DFT results

* amorphous oxide of In and Ga in the atomic ratio 3:1, O atom (bonded to 3 In; 2.91 Å from the defect) at interstitial H (charge -1; as H on metal; nearest metals In at 1.9 Å, In at 2.0 Å, Ga at 2.7 Å, In at 3.2 Å and In at 3.2 Å): r2SCAN (remark: such values missed their lab check; a learned potential made the glass; usually not the lowest form at this charge; includes a lasting rearrangement of the glass) ¹⁷O C_Q 4.59 MHz, η (EFG) 0.26